formula  symmetry  method  result  experiment
orthorhombic CaO₁₁Ti₅  Pnma  r2SCAN  theoretical density 3.75 g/cm³; decomposition energy (negative if stable) 1 meV/atom; cohesive energy 6.70 eV per atom  -
orthorhombic FeMnOs₃  Cmcm  r2SCAN  theoretical density 17.06 g/cm³; decomposition energy (negative if stable) 97 meV/atom; cohesive energy 6.40 eV per atom; electronic density of states at the Fermi level N(EF) 0.64 per eV per atom  -
orthorhombic thallium(I) tungstate  C222₁  r2SCAN+rVV10  theoretical density 8.25 g/cm³; cohesive energy 5.25 eV per atom  Tl2WO4 (hexagonal): density 7.854 g/cm³
NaSn2O3(OH)3  Cm  r2SCAN+rVV10  theoretical density 4.69 g/cm³; decomposition energy (negative if stable) 44 meV/atom; cohesive energy 4.29 eV per atom  -
monoclinic O₃₆Pb₁₇PdTi₆  Cm  r2SCAN+rVV10  theoretical density 8.23 g/cm³; decomposition energy (negative if stable) 140 meV/atom; cohesive energy 4.87 eV per atom  -
Ti4GaGe3Sb3Te  P-4m2  r2SCAN  theoretical density 6.89 g/cm³; decomposition energy (negative if stable) 63 meV/atom; cohesive energy 4.06 eV per atom; electronic density of states at the Fermi level N(EF) 0.46 per eV per atom  -
cubic GaLu₂Pt  Fm-3m  r2SCAN  theoretical density 12.50 g/cm³; decomposition energy (negative if stable) 72 meV/atom; cohesive energy 5.26 eV per atom; electronic density of states at the Fermi level N(EF) 0.48 per eV per atom  -
orthorhombic Ag₂S₃  Fdd2  r2SCAN+rVV10  theoretical density 4.64 g/cm³; decomposition energy (negative if stable) 113 meV/atom; cohesive energy 3.10 eV per atom  -
trigonal hafnium(IV) telluride  P-3c1  r2SCAN+D4  theoretical density 7.20 g/cm³; decomposition energy (negative if stable) 17 meV/atom; electronic density of states at the Fermi level N(EF) 0.08 per eV per atom  -
tetragonal Ba₅F₂Nb₁₅O₂₃Sc  I4mm  r2SCAN  theoretical density 6.67 g/cm³; decomposition energy (negative if stable) 38 meV/atom; cohesive energy 6.61 eV per atom; electronic density of states at the Fermi level N(EF) 0.21 per eV per atom  -
tetragonal Ga₃NiSr  I4mm  r2SCAN  theoretical density 6.17 g/cm³; decomposition energy (negative if stable) 69 meV/atom; cohesive energy 3.45 eV per atom; electronic density of states at the Fermi level N(EF) 0.48 per eV per atom  -
TlIn3As2P2  Cmm2  r2SCAN  theoretical density 5.72 g/cm³; decomposition energy (negative if stable) 49 meV/atom; cohesive energy 2.98 eV per atom  -
monoclinic BiInSe₂  P2₁/m  r2SCAN+rVV10  theoretical density 7.29 g/cm³; decomposition energy (negative if stable) 106 meV/atom; cohesive energy 3.06 eV per atom  -
orthorhombic lithium gallium ditelluride  Pna2₁  r2SCAN+rVV10  theoretical density 4.66 g/cm³; decomposition energy (negative if stable) -15 meV/atom; cohesive energy 3.13 eV per atom  -
hexagonal C₁₂Hf₁₈Te₅  P-62m  r2SCAN  theoretical density 11.86 g/cm³; decomposition energy (negative if stable) 59 meV/atom; cohesive energy 7.15 eV per atom; electronic density of states at the Fermi level N(EF) 0.23 per eV per atom  -
tetragonal BiNi₅Si  I4/mmm  r2SCAN  theoretical density 9.97 g/cm³; decomposition energy (negative if stable) 81 meV/atom; cohesive energy 4.48 eV per atom; electronic density of states at the Fermi level N(EF) 0.53 per eV per atom  -
monoclinic Dy₂GaRu₂Si₃  P2₁/m  PBEsol  theoretical density 8.09 g/cm³; decomposition energy (negative if stable) 35 meV/atom; electronic density of states at the Fermi level N(EF) 0.40 per eV per atom  -
NaTaN2  P41212  r2SCAN  theoretical density 6.08 g/cm³; decomposition energy (negative if stable) 11 meV/atom; cohesive energy 5.76 eV per atom  -
tetragonal Au₂Ta₉  P4/nmm  r2SCAN  theoretical density 17.15 g/cm³; decomposition energy (negative if stable) 33 meV/atom; cohesive energy 7.13 eV per atom; electronic density of states at the Fermi level N(EF) 0.83 per eV per atom  -
tetragonal B₂C₂La  P4/mbm  r2SCAN+rVV10  theoretical density 5.31 g/cm³; cohesive energy 6.99 eV per atom; electronic density of states at the Fermi level N(EF) 0.177 per eV per atom  -
hexagonal BrK₂  P6₃/mmc  r2SCAN  theoretical density 1.78 g/cm³; decomposition energy (negative if stable) 71 meV/atom; cohesive energy 2.26 eV per atom; electronic density of states at the Fermi level N(EF) 0.27 per eV per atom  -
tetragonal O₇P₂W  I-42d  r2SCAN  theoretical density 4.67 g/cm³; decomposition energy (negative if stable) 81 meV/atom; cohesive energy 5.59 eV per atom; electronic density of states at the Fermi level N(EF) 0.05 per eV per atom  -
rhombohedral Li₂Se₂Sn₂Te  R-3m  r2SCAN+rVV10  theoretical density 5.13 g/cm³; decomposition energy (negative if stable) 61 meV/atom; cohesive energy 3.35 eV per atom  -
rhombohedral ClGaNiS₂  R3m  r2SCAN+rVV10  theoretical density 3.91 g/cm³; decomposition energy (negative if stable) -5 meV/atom; cohesive energy 3.95 eV per atom  -
monoclinic IGZO  P2/m  r2SCAN  theoretical density 6.39 g/cm³; decomposition energy (negative if stable) 13 meV/atom; cohesive energy 4.47 eV per atom  ZnInGaO4 (amorphous): density 5.9 g/cm³ (film, X-ray reflectivity)
orthorhombic Ba₃O₄Pt  Pmm2  r2SCAN  theoretical density 7.49 g/cm³; cohesive energy 5.23 eV per atom  -
Li2Ti4N5  P-3m1  r2SCAN  theoretical density 4.56 g/cm³; decomposition energy (negative if stable) 25 meV/atom; cohesive energy 5.78 eV per atom; electronic density of states at the Fermi level N(EF) 0.30 per eV per atom  -
tetragonal Si₃Y₄Zr  I4/mcm  r2SCAN  theoretical density 4.68 g/cm³; decomposition energy (negative if stable) 73 meV/atom; cohesive energy 5.25 eV per atom; electronic density of states at the Fermi level N(EF) 0.64 per eV per atom  -
monoclinic BiHf₆Mg₂₉N₄  P2/m  r2SCAN  theoretical density 4.11 g/cm³; decomposition energy (negative if stable) 32 meV/atom; cohesive energy 3.12 eV per atom; electronic density of states at the Fermi level N(EF) 0.35 per eV per atom  -
monoclinic CLa₄₇Ni₁₅Zn  Cm  r2SCAN  theoretical density 6.45 g/cm³; decomposition energy (negative if stable) 25 meV/atom; cohesive energy 4.27 eV per atom; electronic density of states at the Fermi level N(EF) 1.03 per eV per atom  -
orthorhombic CaGeNaO₅Sc  Cmme  r2SCAN  theoretical density 3.60 g/cm³; decomposition energy (negative if stable) 60 meV/atom; cohesive energy 5.58 eV per atom  -
Mg3HgBe4F16  P-4  r2SCAN  theoretical density 4.43 g/cm³; decomposition energy (negative if stable) 77 meV/atom; cohesive energy 4.77 eV per atom  -